Simulation summary

We ran DFT-r2SCAN on La2CoIrO6 (space group P21/c) and found that its NN Co–O separation is 2.01 Å, its NN Ir–O separation is 2.01 Å and its NN La–O separation is 2.42 Å.
We ran DFT-r2SCAN on Cr₅ZrP₃ (space group P2₁/m) and found that its NN Cr–P separation is 2.29 Å and its NN Zr–P separation is 2.77 Å.
We ran DFT-r2SCAN on Sn₃SbF₉ (space group Pbcm) and found that its NN Sb–F separation is 1.94 Å and its NN Sn–F separation is 2.07 Å.
When spinel magnesium ferrite is calculated with r2SCAN+U, the NN Mg–O separation is 1.98 Å and the NN Fe–O separation is 2.04 Å.
We ran DFT-r2SCAN on Cu₁₂Zr (space group I4/mmm) and found that its nearest-neighbour Cu–Cu distance is 2.35 Å and its NN Zr–Cu separation is 2.94 Å.
We ran DFT-r2SCAN on Ti₃HfO₈ (space group P1̄) and found that its NN Ti–O separation is 1.84 Å and its NN Hf–O separation is 2.02 Å.
We ran r2SCAN+rVV10 on NiCa₂ (space group Pnma) and found that its nearest-neighbour Ni–Ni distance is 2.32 Å and its NN Ca–Ni separation is 2.85 Å.
When InFeLa₃S₇ (space group P6₃) is calculated with DFT-r2SCAN, the NN In–S separation is 2.40 Å, the NN Fe–S separation is 2.52 Å and the NN La–S separation is 2.88 Å.